First-principles data

With r2SCAN, we obtain for a neutral Se interstitial in SnSSe (R3m) (24-atom cell) a maximum change in position of a host atom of 0.146 Å.

Calculations on Cd_i (q = 0) in AgCd3PS6 (Cc) (44-atom cell) with r2SCAN yield a maximum change in position of a host atom of 3.430 Å.

Calculations on Y_i (q = 0) in CaYSeS (R3m) (28-atom cell) with r2SCAN yield a maximum change in position of a host atom of 2.490 Å.

Calculations on Cd_i (q = 0) in ordered Cd0.6Zn0.4S0.4Te0.6 (Imm2) (30-atom cell) with r2SCAN yield a maximum change in position of a host atom of 2.065 Å.

Calculations on a neutral O interstitial in Sc3SiC (Pm-3m) (40-atom cell) with r2SCAN yield a maximum change in position of a host atom of 0.311 Å.

Calculations on La_i (q = 0) in La6Al2O (Fm-3m) (36-atom cell) with r2SCAN yield a maximum change in position of a host atom of 1.812 Å.

Calculations on C_i (q = 0) in Nb4Rh (R-3m) (35-atom cell) with r2SCAN yield a maximum change in position of a host atom of 0.365 Å.

With r2SCAN, we obtain for Va_O (q = 0) (site 2 of 3) in NiTl2PbO6 (C2) (30-atom cell) a maximum change in position of a host atom of 1.469 Å.

With r2SCAN, we obtain for a neutral C interstitial in Sc4Ru3Co (I4/mmm) (32-atom cell) a maximum change in position of a host atom of 0.213 Å.

With HSE06, we obtain for Ac_i (q = 0) in AcCuTeO6 (P312) (27-atom cell) a maximum change in position of a host atom of 2.414 Å.

Calculations on Si_i (q = 0) in ordered Ge0.0625Si0.9375 (Pmm2) (32-atom cell) with PBEsol yield a maximum change in position of a host atom of 0.153 Å.

With r2SCAN, we obtain for a neutral W-on-Ti antisite (site 1 of 2) in WTi3O8 (P2/m) (24-atom cell) (remark: doubtful: the cells may differ in a second way, such as a distortion that only some of them made, so their differences needn't come from the stated change) a maximum change in position of a host atom of 0.180 Å.

With r2SCAN, we obtain for B_i (q = 0) in TaTi2C2Si (P-3m1) (48-atom cell) a maximum change in position of a host atom of 0.216 Å.

With r2SCAN, we obtain for Li_i (q = 0) in Na3Mg2BiO6 (C2/m) (36-atom cell) a maximum change in position of a host atom of 0.336 Å.

Calculations on Sr_i (q = 0) in SrPd4Si2 (P42/mnm) (28-atom cell) with r2SCAN (remark: doubtful: the cell, or its vacuum, may be too small for this result) yield a maximum change in position of a host atom of 1.604 Å.

Calculations on Cs_i (q = 0) in CsHgAlF6 (P312) (27-atom cell) with HSE06 yield a maximum change in position of a host atom of 0.902 Å.

Calculations on H_i (q = 0) in Hf5TaC2 (P3m1) (32-atom cell) with r2SCAN yield a maximum change in position of a host atom of 0.057 Å.

With r2SCAN, we obtain for Cd_i (q = 0) in ordered CdSe0.5Te0.5 (P-4m2) (32-atom cell) a maximum change in position of a host atom of 0.126 Å.

Calculations on In_i (q = 0) in Zr2ZnIn (P4/mmm) (32-atom cell) with r2SCAN (remark: doubtful: a label or description may not fit the structure that was computed) yield a maximum change in position of a host atom of 3.114 Å.

With r2SCAN, we obtain for Va_Mo (q = 0) (14-fold site) in dimolybdenum nitride (Pmmn) (24-atom cell) a maximum change in position of a host atom of 0.087 Å.

With r2SCAN, we obtain for H_i (q = 0) in vanadium disilicide (I4/mmm) (27-atom cell) a maximum change in position of a host atom of 0.154 Å.

With PBEsol, we obtain for a neutral Ba interstitial in Ba3Ge2Te6 (I4/mmm) (33-atom cell) a maximum change in position of a host atom of 0.246 Å.

Calculations on O_i (q = 0) in Sr2Au6Zn3 (R-3c) (44-atom cell) with r2SCAN yield a maximum change in position of a host atom of 0.239 Å.

With r2SCAN, we obtain for S_i (q = 0) in Y3AsS2 (Immm) (30-atom cell) a maximum change in position of a host atom of 0.404 Å.